Simulation summary

Compound & Symmetry & Case & Functional & Remark & ⁵⁵Mn Fermi contact parameter [MHz] & ⁵⁵Mn anisotropic hyperfine coupling b (A∥ = a + 2b) [MHz] \\
\hline
wurtzite GaN & P63mc & Mn on Ga's site next to a vacancy of Ga, charge -2, spin 3/2, about Cs symmetry, nucleus: Mn with 4 N at 1.72 to 1.99 Å, part of the defect and with the most spin & DD-PBE0 on HSE06 geometries & transition-metal guests' couplings missed their lab check; may be spin-contaminated; the orbital term is left out, and may be large & -99.4 & -53.5 \\